Relaxed structures from a DFT study of interstitial Li at the Ga core of the 90° Shockley partial in GaAs (F-43m)

They can include metastable forms and reference structures, such as a clean host or a free molecule. Learned potentials proposed many of the starting structures, and made any amorphous part.

The defect in the dipole's cell (As288Ga288Li, charge +1), relaxed in r2SCAN:
577
Lattice="19.6274 -19.6999 0.0151 21.968 19.6999 -0.0305 0 0 16.0337" pbc="T T T"
Ga 22.716 -15.991 0.008
As 15.679 -13.527 0.01
As 22.62 -13.535 0.006
Ga 18.001 -12.707 0.011
As 10.98 -10.249 0.023
As 17.97 -10.247 0.009
Ga 20.29 -9.432 0.006
As 20.327 -6.973 0.008
As 27.2 -6.988 0
Ga 29.504 -6.2 0.019
Ga 8.589 -6.125 0.022
Ga 15.712 -6.147 0.004
Ga 22.644 -6.149 0.003
As 8.479 -3.667 0.019
As 15.845 -3.688 0.011
As 22.768 -3.689 0.002
As 29.561 -3.742 0.013
Ga 3.802 -2.862 0.014
Ga 18.206 -2.868 0.003
Ga 25.087 -2.86 -0.006
As 18.546 -0.423 0.011
Ga 1.095 0.42 0.019
Ga 7.863 0.424 0.045
As 35.443 2.83 0.003
As 21.147 2.878 -0.003
As 14.364 3.01 -0.007
Ga 23.479 3.714 -0.006
Ga 37.754 3.715 -0.013
Ga 16.648 3.76 0.007
As 30.602 6.109 0.031
As 16.711 6.192 0.007
As 23.584 6.168 -0.002
Ga 19.006 6.996 -0.001
Ga 25.914 6.98 0.002
Ga 32.938 6.961 0
As 12.132 9.412 -0.013
As 19.022 9.441 0.003
As 25.946 9.441 -0.002
Ga 14.428 10.207 0.026
Ga 21.319 10.268 -0.006
Ga 28.271 10.261 0.011
As 21.278 12.723 -0.01
As 28.241 12.726 -0.005
Ga 16.685 13.466 -0.01
Ga 23.58 13.547 -0.013
As 23.468 16.002 -0.024
Ga 18.845 16.802 -0.021
As 3.437 -0.412 0.077
Ga 30.587 3.624 0.086
As 14.402 12.645 0.069
Ga 31.871 -3.015 0.216
Ga 13.928 0.638 0.309
As 32.427 -0.624 0.725
Ga 11.64 0.605 1.308
As 34.722 -0.614 1.741
As 12.241 -3.574 1.868
As 28.792 -0.473 1.95
Ga 24.334 0.432 1.933
As 10.974 2.93 1.891
Ga 8.701 7.014 1.947
As 16.979 -16.812 2.011
Ga 19.283 -15.981 2.014
As 19.168 -13.529 2.012
As 26.043 -13.502 1.987
Ga 14.471 -12.742 2.016
Ga 21.474 -12.711 2.009
As 14.467 -10.259 2.012
As 21.439 -10.256 2.008
As 28.305 -10.256 1.988
Ga 30.614 -9.508 2.001
Ga 9.815 -9.39 2.032
Ga 16.803 -9.433 2.016
Ga 23.74 -9.43 2.007
As 30.604 -7.08 2.008
As 16.844 -6.964 2.024
As 23.769 -6.978 2.006
As 9.825 -6.896 2.021
Ga 19.181 -6.15 2.013
Ga 26.074 -6.172 2.001
Ga 12.175 -6.058 1.952
As 5.018 -3.666 2.026
As 19.312 -3.689 2.021
As 26.168 -3.715 1.999
Ga 35.103 -3.034 2.008
Ga 21.65 -2.854 2.003
Ga 28.471 -2.93 2.014
Ga 14.685 -2.808 1.986
As 21.979 -0.406 1.986
Ga 17.515 0.424 2.039
Ga 39.266 0.435 1.97
As 4.233 2.876 1.996
As 17.723 2.877 2.008
As 24.64 2.878 1.988
Ga 34.154 3.577 2.008
Ga 20.028 3.707 2.005
Ga 27.012 3.675 1.998
Ga 6.484 3.759 1.963
Ga 13.214 3.826 1.975
As 27.089 6.144 2.001
As 34.101 6.078 1.995
As 13.27 6.242 2.002
As 20.13 6.16 2.003
Ga 29.437 6.947 2.041
Ga 15.575 6.989 2.012
Ga 22.438 6.993 2.003
As 15.58 9.423 2.026
As 29.462 9.435 2.015
As 22.472 9.45 2.001
Ga 17.87 10.244 2.008
Ga 24.786 10.276 2.001
As 17.83 12.69 2.006
As 24.758 12.736 1.995
Ga 20.114 13.527 1.996
Ga 27.075 13.572 2.003
As 20.001 15.98 1.982
Ga 22.279 16.82 1.979
As 21.951 19.276 1.984
Ga 32.889 -6.302 2.115
Ga 7.335 -2.788 2.071
As 15.227 -0.401 2.08
Ga 4.641 0.429 2.061
As 31.708 2.776 2.138
As 32.853 -3.871 2.24
As 7.03 -0.334 2.197
Ga 31.035 0.401 2.456
As 11.763 -0.363 3.635
Ga 11.183 -2.749 3.923
As 38.07 -0.427 3.912
Ga 27.648 0.41 3.903
Ga 35.688 0.419 3.878
Ga 9.858 3.801 3.926
As 9.847 6.232 3.939
As 20.436 -16.82 4.016
Ga 22.727 -15.991 4.019
As 15.675 -13.538 4.015
As 22.617 -13.541 4.013
Ga 17.998 -12.715 4.014
Ga 24.907 -12.718 4.007
As 10.981 -10.259 4.028
As 17.972 -10.256 4.014
As 24.864 -10.273 4.007
Ga 27.159 -9.476 3.998
Ga 13.304 -9.387 4.008
Ga 20.29 -9.438 4.011
As 20.329 -6.98 4.012
As 27.158 -7.043 4.005
As 13.324 -6.897 3.99
Ga 29.467 -6.333 4.012
Ga 22.642 -6.15 4.008
Ga 15.681 -6.108 4.023
Ga 8.668 -5.999 4.03
As 29.46 -3.917 4.002
As 36.234 -3.767 4.031
As 22.763 -3.695 4.004
As 15.78 -3.64 4.034
As 8.695 -3.49 4.033
Ga 3.778 -2.873 4.019
Ga 25.078 -2.872 3.999
Ga 18.165 -2.844 4.02
As 3.441 -0.418 4.014
As 25.35 -0.419 3.974
Ga 1.122 0.426 3.991
Ga 20.882 0.427 4.024
As 28.151 2.833 4.025
As 14.289 2.875 3.959
As 21.16 2.877 4.005
As 35.414 2.861 3.996
As 7.574 3 3.986
Ga 16.584 3.691 4.005
Ga 23.491 3.709 3.996
Ga 37.751 3.703 3.977
As 16.683 6.144 4.013
As 23.598 6.17 4.001
Ga 32.94 6.947 4.009
Ga 12.136 7.02 4.004
Ga 18.983 6.967 4.007
Ga 25.928 6.993 4.002
As 12.128 9.446 4.009
As 19.011 9.417 4.007
As 25.969 9.462 4.001
Ga 14.437 10.196 4.039
Ga 21.308 10.255 4.005
Ga 28.299 10.304 4.011
As 21.269 12.71 3.999
As 28.304 12.789 4
Ga 16.686 13.483 4.019
Ga 23.57 13.536 3.996
As 23.451 15.99 3.985
Ga 18.848 16.821 3.979
As 18.532 -0.402 4.079
Ga 14.056 0.406 4.057
Ga 30.571 3.615 4.133
As 30.596 6.102 4.073
As 14.421 12.625 4.079
Ga 31.669 -3.042 4.244
Ga 8.068 0.614 4.287
As 31.155 -0.637 4.773
Ga 10.306 0.604 5.322
As 28.851 -0.62 5.763
As 34.775 -0.478 5.926
Ga 39.245 0.424 5.925
As 10.942 2.924 5.906
As 16.956 -16.821 6.015
Ga 19.268 -15.993 6.018
As 19.159 -13.538 6.021
As 26.043 -13.501 6.023
Ga 14.508 -12.698 6.02
Ga 21.467 -12.72 6.018
As 21.431 -10.264 6.018
As 28.308 -10.259 6
As 14.484 -10.23 6.008
Ga 30.608 -9.482 6.03
Ga 9.816 -9.391 6.031
Ga 16.816 -9.421 6.016
Ga 23.732 -9.44 6.009
As 30.602 -7.053 6.039
As 16.855 -6.961 6.012
As 23.755 -6.991 6.013
As 9.826 -6.899 6.03
Ga 26.06 -6.201 6.011
Ga 12.171 -6.05 6.012
Ga 19.189 -6.149 6.014
As 26.128 -3.755 6.011
As 4.995 -3.697 6.013
As 19.319 -3.693 6.01
As 12.228 -3.561 6.012
Ga 28.427 -3.025 5.987
Ga 21.656 -2.859 6.01
Ga 35.077 -2.942 6.017
Ga 7.298 -2.807 6.014
As 21.992 -0.413 6.019
Ga 24.311 0.443 5.998
As 4.232 2.881 6.01
As 17.7 2.87 6.013
As 24.623 2.888 6.009
Ga 13.231 3.72 5.97
Ga 20.018 3.694 6.005
Ga 26.979 3.704 6.002
Ga 34.234 3.694 6.038
Ga 6.495 3.761 6.014
As 13.258 6.166 5.992
As 20.125 6.152 6.009
As 27.078 6.164 6.014
As 34.154 6.157 6.012
Ga 8.708 7.003 5.961
Ga 15.555 6.964 6.018
Ga 22.436 6.981 6.005
Ga 29.421 6.977 6.049
As 15.574 9.404 6.039
As 22.469 9.439 6.006
As 29.456 9.454 6.023
Ga 17.868 10.224 6.012
Ga 24.783 10.261 6.005
As 17.838 12.669 6.01
As 24.749 12.72 5.999
Ga 20.114 13.532 6.001
Ga 27.063 13.549 5.997
As 20.002 15.99 5.988
Ga 22.283 16.829 5.988
As 21.97 19.289 5.96
Ga 32.897 -6.29 6.093
Ga 14.639 -2.779 6.059
As 6.746 -0.398 6.088
Ga 4.465 0.419 6.053
Ga 17.333 0.427 6.072
As 32.866 -3.856 6.173
As 14.939 -0.33 6.2
As 31.908 2.828 6.152
Ga 32.551 0.446 6.462
As 10.195 -0.383 7.639
Ga 10.807 -2.77 7.913
As 25.51 -0.418 7.939
Ga 27.903 0.422 7.897
Ga 35.929 0.395 7.88
Ga 9.869 3.778 7.921
As 20.427 -16.822 8.024
Ga 22.717 -15.991 8.021
As 15.679 -13.527 8.027
As 22.621 -13.535 8.021
Ga 18.001 -12.707 8.027
Ga 24.902 -12.674 8.012
As 10.98 -10.247 8.039
As 17.97 -10.247 8.024
As 24.877 -10.232 8.015
Ga 13.313 -9.413 8.017
Ga 20.29 -9.431 8.022
Ga 27.182 -9.435 8.003
As 20.326 -6.972 8.023
As 27.201 -6.988 8.016
As 13.354 -6.938 7.994
Ga 29.505 -6.2 8.036
Ga 8.591 -6.114 8.033
Ga 15.704 -6.139 8.019
Ga 22.643 -6.149 8.019
As 36.226 -3.793 8.004
As 8.499 -3.657 8.032
As 15.834 -3.682 8.012
As 22.767 -3.689 8.017
As 29.562 -3.742 8.03
Ga 3.803 -2.863 8.028
Ga 18.194 -2.864 8.018
Ga 25.087 -2.86 8.01
As 18.539 -0.42 8.018
As 38.223 -0.434 7.963
Ga 1.096 0.42 8.034
Ga 20.86 0.428 8.001
As 35.444 2.83 8.02
As 7.627 2.887 7.995
As 21.145 2.876 8.013
As 28.187 2.861 7.983
As 14.363 3.008 8.008
Ga 23.476 3.714 8.011
Ga 37.755 3.715 8.004
Ga 16.646 3.759 8.015
As 30.602 6.11 8.048
As 9.841 6.209 7.961
As 16.712 6.191 8.022
As 23.583 6.168 8.015
Ga 12.138 6.984 7.992
Ga 19.006 6.997 8.015
Ga 25.913 6.981 8.019
Ga 32.938 6.963 8.017
As 12.132 9.413 8.004
As 19.023 9.441 8.02
As 25.946 9.441 8.015
Ga 14.428 10.208 8.043
Ga 21.32 10.269 8.011
Ga 28.271 10.264 8.027
As 21.278 12.723 8.007
As 28.244 12.729 8.011
Ga 16.686 13.466 8.007
Ga 23.58 13.547 8.004
As 23.468 16.001 7.994
Ga 18.846 16.802 7.995
As 3.436 -0.413 8.088
Ga 7.904 0.41 8.063
Ga 30.587 3.625 8.102
As 14.403 12.646 8.085
Ga 31.872 -3.014 8.233
Ga 13.91 0.626 8.284
As 32.428 -0.624 8.743
Ga 11.657 0.639 9.289
As 34.723 -0.614 9.757
As 12.239 -3.562 9.871
Ga 24.334 0.432 9.948
As 10.966 2.94 9.913
As 16.979 -16.812 10.027
Ga 19.283 -15.981 10.03
As 19.169 -13.529 10.028
As 26.041 -13.498 10.001
Ga 14.471 -12.741 10.033
Ga 21.474 -12.711 10.024
As 14.466 -10.257 10.027
As 21.439 -10.256 10.023
As 28.304 -10.254 10.004
Ga 30.614 -9.507 10.018
Ga 9.816 -9.387 10.046
Ga 16.803 -9.433 10.031
Ga 23.741 -9.429 10.022
As 30.605 -7.08 10.025
As 16.844 -6.964 10.035
As 23.769 -6.978 10.022
As 9.826 -6.893 10.033
Ga 19.181 -6.151 10.029
Ga 26.074 -6.172 10.017
Ga 12.174 -6.048 9.962
As 5.018 -3.668 10.041
As 19.313 -3.69 10.031
As 26.167 -3.715 10.015
Ga 35.104 -3.034 10.024
Ga 21.65 -2.854 10.018
Ga 28.47 -2.93 10.03
Ga 14.683 -2.813 9.993
As 28.791 -0.472 9.965
As 21.979 -0.406 9.999
Ga 17.511 0.422 10.046
Ga 39.266 0.435 9.986
As 4.23 2.877 10.011
As 17.721 2.876 10.02
As 24.64 2.878 10.004
Ga 34.154 3.578 10.024
Ga 20.026 3.706 10.02
Ga 27.012 3.676 10.014
Ga 6.48 3.764 9.966
Ga 13.21 3.829 9.981
As 27.089 6.144 10.017
As 34.101 6.079 10.011
As 13.27 6.244 10.019
As 20.129 6.159 10.02
Ga 8.699 7.016 9.958
Ga 15.575 6.99 10.026
Ga 22.438 6.993 10.019
As 15.58 9.424 10.042
As 22.471 9.45 10.018
As 29.462 9.436 10.031
Ga 17.87 10.244 10.024
Ga 24.786 10.275 10.018
As 17.83 12.69 10.023
As 24.758 12.735 10.012
Ga 20.114 13.527 10.012
Ga 27.075 13.572 10.017
As 20 15.98 10
Ga 22.279 16.82 9.995
As 21.951 19.276 9.999
Ga 32.889 -6.302 10.132
Ga 7.336 -2.792 10.073
As 15.22 -0.406 10.073
Ga 4.628 0.429 10.073
Ga 29.437 6.948 10.058
As 7.01 -0.34 10.197
As 31.708 2.776 10.155
As 32.853 -3.87 10.257
Ga 31.034 0.401 10.472
As 11.74 -0.348 11.667
Ga 11.167 -2.762 11.923
As 38.069 -0.426 11.929
Ga 27.648 0.41 11.919
Ga 35.687 0.419 11.895
Ga 9.849 3.816 11.939
As 20.434 -16.82 12.032
Ga 22.724 -15.989 12.033
As 15.675 -13.539 12.031
As 22.615 -13.54 12.029
Ga 17.999 -12.716 12.03
Ga 24.905 -12.716 12.021
As 10.981 -10.258 12.043
As 17.972 -10.257 12.03
As 24.863 -10.271 12.024
Ga 27.159 -9.475 12.014
Ga 13.304 -9.388 12.024
Ga 20.291 -9.439 12.028
As 20.33 -6.981 12.027
As 27.157 -7.042 12.022
As 13.326 -6.893 11.999
Ga 29.466 -6.333 12.028
Ga 22.643 -6.151 12.024
Ga 15.688 -6.118 12.038
Ga 8.668 -6.004 12.041
As 29.459 -3.917 12.018
As 36.233 -3.766 12.048
As 22.764 -3.695 12.02
As 15.794 -3.65 12.034
As 8.687 -3.493 12.046
Ga 3.776 -2.874 12.032
Ga 18.178 -2.85 12.034
Ga 25.078 -2.872 12.015
As 3.434 -0.419 12.03
As 25.35 -0.419 11.99
Ga 1.117 0.425 12.008
Ga 14.082 0.419 12.045
Ga 20.89 0.429 12.038
As 28.151 2.833 12.041
As 14.288 2.883 11.973
As 21.16 2.879 12.019
As 35.414 2.862 12.012
As 7.562 3.017 12
Ga 16.587 3.695 12.014
Ga 23.493 3.71 12.012
Ga 37.752 3.703 11.994
As 16.682 6.146 12.029
As 9.842 6.242 11.956
As 23.598 6.17 12.017
Ga 32.94 6.947 12.025
Ga 12.135 7.02 12.02
Ga 18.983 6.967 12.022
Ga 25.928 6.993 12.018
As 12.128 9.446 12.027
As 19.01 9.418 12.024
As 25.969 9.462 12.017
Ga 21.308 10.255 12.021
Ga 28.3 10.303 12.026
As 21.269 12.709 12.016
As 28.303 12.788 12.016
Ga 16.686 13.483 12.035
Ga 23.569 13.535 12.012
As 23.45 15.989 12.002
Ga 18.847 16.821 11.996
As 18.539 -0.406 12.083
Ga 30.571 3.616 12.15
As 30.597 6.102 12.09
Ga 14.437 10.196 12.055
As 14.42 12.624 12.096
Ga 31.668 -3.042 12.261
Ga 7.991 0.623 12.278
As 31.153 -0.637 12.789
Ga 10.213 0.655 13.3
As 28.85 -0.621 13.779
As 34.773 -0.478 13.943
Ga 39.243 0.423 13.943
As 10.932 2.934 13.924
As 16.956 -16.821 14.032
Ga 19.268 -15.993 14.035
As 19.159 -13.538 14.038
As 26.039 -13.495 14.041
Ga 14.508 -12.7 14.036
Ga 21.467 -12.72 14.036
As 21.431 -10.264 14.035
As 28.306 -10.257 14.018
As 14.486 -10.231 14.024
Ga 30.608 -9.482 14.047
Ga 9.818 -9.395 14.048
Ga 16.818 -9.425 14.033
Ga 23.732 -9.441 14.027
As 16.859 -6.964 14.029
As 23.755 -6.991 14.03
As 9.823 -6.898 14.046
Ga 19.194 -6.152 14.031
Ga 26.06 -6.201 14.028
Ga 12.177 -6.086 14.033
As 26.128 -3.755 14.028
As 4.99 -3.698 14.03
As 19.325 -3.696 14.027
As 12.23 -3.57 14.03
Ga 28.426 -3.026 14.003
Ga 21.661 -2.86 14.027
Ga 35.076 -2.942 14.035
Ga 7.293 -2.813 14.027
As 21.995 -0.413 14.035
Ga 24.313 0.444 14.015
As 4.225 2.883 14.027
As 17.702 2.888 14.029
As 24.624 2.888 14.026
Ga 13.23 3.717 13.988
Ga 20.027 3.699 14.021
Ga 26.98 3.704 14.019
Ga 6.485 3.768 14.031
As 13.255 6.164 14.009
As 20.126 6.155 14.026
As 27.079 6.165 14.031
As 34.154 6.157 14.028
Ga 8.704 7.006 13.98
Ga 15.554 6.962 14.035
Ga 22.438 6.983 14.021
As 22.469 9.439 14.023
As 29.456 9.454 14.04
Ga 17.867 10.223 14.029
Ga 24.783 10.261 14.021
As 17.837 12.669 14.027
As 24.748 12.719 14.015
Ga 20.113 13.532 14.018
Ga 27.062 13.547 14.014
As 20.001 15.99 14.005
Ga 22.282 16.829 14.005
As 21.968 19.289 13.979
As 30.602 -7.053 14.056
Ga 32.897 -6.29 14.11
Ga 14.695 -2.812 14.07
As 6.73 -0.403 14.102
Ga 4.448 0.421 14.07
Ga 17.398 0.448 14.085
Ga 34.233 3.694 14.054
Ga 29.422 6.976 14.066
As 15.573 9.402 14.056
As 32.865 -3.856 14.19
As 14.984 -0.333 14.213
As 31.908 2.828 14.169
Li 12.394 -0.805 14.265
Ga 32.548 0.446 14.478
As 10.172 -0.396 15.663
Ga 27.904 0.422 15.915
Ga 35.926 0.394 15.898
Ga 9.869 3.78 15.947
As 20.426 -16.821 16.042
Ga 24.901 -12.674 16.034
As 24.876 -10.232 16.033
Ga 13.315 -9.42 16.033
Ga 27.181 -9.435 16.023
As 13.36 -6.943 16.019
As 36.224 -3.793 16.021
Ga 10.785 -2.812 15.973
As 25.511 -0.418 15.956
As 38.222 -0.433 15.981
Ga 20.869 0.43 16.02
As 7.623 2.896 16.011
As 28.187 2.861 16
As 9.838 6.21 15.979
Ga 12.137 6.983 16.011
